Simulation summary

Formula, Symmetry, System, Method, Magnetic moment per atom [Bohr magnetons per atom]
GaFeZn2O5, "P63/mmc, #194", -, r2SCAN, 0.6
Al2BiTiO6, "R3, #146", shear strain of +3% between the [11-20] and [1-100] directions, PBEsol, 0.1
La7Co4C9, C2/m, -, PBE, 0.0
NaLa4NiO8, Cmmm, -, r2SCAN, 0.1
FeMn4C2, "P1, #1", -, PBE, 0.0
NiPdCoMn, "Pmm2, #25", "(010) biaxial strain, ε = +2%", r2SCAN, 1.7
Co2Ir, "Immm, #71", -, PBE, 0.0
Ni5PtMn2, "P4/mmm, #123", -, PBEsol, 1.2